Computed values

With HSE06 hybrid DFT, we obtain for Zr6GeSb2 (#189) (P-62m order with 42% unlike pairs) (remark: doubtful: it includes the strain energy of another functional's geometry) a relative energy vs. the P-62m ordering with 50% heteroatomic pairs of 81.22 meV/atom.
Calculations on Hf6SnBi2 (#189) (P-62m order with 42% unlike pairs) with PET-MAD-S 1.6 (machine-learned potential) (remark: doubtful: a label or description may not fit the structure that was computed) yield a relative energy vs. the P-62m ordering with 50% heteroatomic pairs of 25.88 meV/atom.